Within PBE0-D3(BJ)//ωB97X-D3(BJ), the gas-phase dissociative electron attachment e⁻ + NbPhCl4 → NbCl4 + Ph⁻ (remark: not checked against measurements) is found to have a thermochemical threshold at 0 K of 1.16 eV.